{"formula": "ScBr2I", "sg": "P63/mmc", "xc": "WC", "N(E) within ~0.2 eV of E_F [states/eV per atom]": 0.767}
{"formula": "YPd2Sn", "sg": "Fm-3m", "xc": "r2SCAN+rVV10", "N(E) within ~0.2 eV of E_F [states/eV per atom]": 0.466, "mean Fermi speed [10⁵ m/s]": 5.464}
{"formula": "cubic W₃FeV₄", "sg": "Im3̄m, No. 229", "xc": "HSE06", "N(E) within ~0.2 eV of E_F [states/eV per atom]": 0.380}
{"formula": "YTa2Ni2", "sg": "I4/mmm", "xc": "r2SCAN", "N(E) within ~0.2 eV of E_F [states/eV per atom]": 1.349}
{"formula": "orthorhombic Y₄SbS₃", "sg": "Cmmm, No. 65", "xc": "HSE06", "N(E) within ~0.2 eV of E_F [states/eV per atom]": 0.331, "VRH shear modulus G [GPa]": 52.14, "modulus of elasticity (Hill average) [GPa]": 130.5, "ν (Hill average)": 0.251, "longitudinal wave speed c_L in a polycrystal [km s⁻¹]": 5.510, "transverse elastic wave velocity in the polycrystal [km s⁻¹]": 3.176}
{"formula": "tetragonal NiPtRuW", "sg": "I4̄m2, No. 119", "xc": "optB86b-vdW", "N(E) within ~0.2 eV of E_F [states/eV per atom]": 0.932, "mean Fermi speed [10⁵ m/s]": 3.165}
{"formula": "rhombohedral AgGeP", "sg": "R3m, No. 160", "case": "keeping the NaGeP lattice", "xc": "TASK", "N(E) within ~0.2 eV of E_F [states/eV per atom]": 0.119}
{"formula": "orthorhombic GaAgSr₂", "sg": "Amm2, No. 38", "xc": "BEEF-vdW", "remark": "doubtful: it relaxed to a cell whose proportions differ from the given one's by over 8%", "N(E) within ~0.2 eV of E_F [states/eV per atom]": 0.871, "mean Fermi speed [10⁵ m/s]": 3.611}
{"formula": "monoclinic Ni₂FeS₄", "sg": "C2/m, No. 12", "xc": "r2SCAN", "remark": "doubtful", "N(E) within ~0.2 eV of E_F [states/eV per atom]": 0.409, "spin polarization P close to the Fermi level [%]": -60.34, "maximum site-projected spin moment [μB]": 3.396}
{"formula": "tetragonal Al₄Rh₅W", "sg": "P4/mmm, No. 123", "xc": "r2SCAN", "N(E) within ~0.2 eV of E_F [states/eV per atom]": 0.263}
{"formula": "orthorhombic Al₄AuRhY₂", "sg": "Amm2, No. 38", "xc": "MS2", "N(E) within ~0.2 eV of E_F [states/eV per atom]": 0.409}
{"formula": "cubic RuNi", "sg": "Pm3̄m, No. 221", "case": "keeping the NiMn lattice", "xc": "HSE06", "N(E) within ~0.2 eV of E_F [states/eV per atom]": 0.919, "spin polarization P close to the Fermi level [%]": -19.31, "maximum site-projected spin moment [μB]": 0.775}